Calculated properties

3C-SiC in F-43m, Co on Si's site, neutral, 1 unpaired electron by DFT-r2SCAN (remark: rough, as its spin state depends on the k-points; rough, as a distortion around the defect is nearly unstable) → stretching force constant between Co and C (the 3 nearest C) 8.5 eV/Å², stretching force constant between Co and C (the 4th nearest C) 7.9 eV/Å²